DFT-PBE run on CuPt-type In0.5Al0.5P, (11-20) face, 6.0 Å thick film finished: electron affinity = 4.84 eV
DFT (LDA) run on A-type Sc2O3, (0001) face, 5.5 Å thick film finished: electron affinity = 3.63 eV
DFT (LDA) run on Ga2NAs (#160), (11-20) face, 7.3 Å thick film finished: electron affinity = 4.72 eV
rSCAN run on Al2PAs (Pmn21), (100) surface, 7.9 Å film finished: electron affinity = 4.36 eV
DFT-PBE run on GaAl2Sb3 (#156), (11-20) face, 6.6 Å thick film finished: electron affinity = 4.73 eV
DFT-PBE run on In2AlP2Sb (Imm2), (010) surface, 10.6 Å film finished: electron affinity = 4.21 eV
DFT-PBE run on Al2NP (#160), (11-20) face, 6.9 Å thick film finished: electron affinity = 4.01 eV
DFT-PBEsol run on LiZnP, (110) surface slab, ≈8-Å-thick layer finished: electron affinity = 2.77 eV
DFT-r2SCAN run on ZrO2 (#62), (010) face, 8.0 Å thick film finished: electron affinity = 2.50 eV [observed: ZrO2 (phase not stated): electron affinity = 2.5 eV]
PBE+D3(BJ) run on ordered HfSe1.5S1.5 (#6), isolated sheet, 1 layer thick (remark: doubtful) finished: electron affinity = 5.39 eV
DFT-PBE run on ordered GaAs0.8Sb0.2 (#8), (010) face, 8.3 Å thick film finished: electron affinity = 3.81 eV
DFT-PBE run on CaAl2PbSi (P3m1), (11-20) surface, 8.7 Å film finished: electron affinity = 3.50 eV
PW91 run on Ta2O5 (#59), (010) face, 19.7 Å thick film finished: electron affinity = 4.43 eV [observed: Ta2O5 (phase not stated): electron affinity = 3.3 eV]
DFT-PBE run on ordered CsBr0.5I0.5 (#123), (110) face, 12.4 Å thick film finished: electron affinity = 1.42 eV
DFT-PBE run on ordered MgS0.5Te0.5 (#8), (010) face, 4.3 Å thick film finished: electron affinity = 3.02 eV
DFT-HSE06 run on Al4PAsSb2 (#160), (11-20) face, 10.5 Å thick film finished: electron affinity = 4.25 eV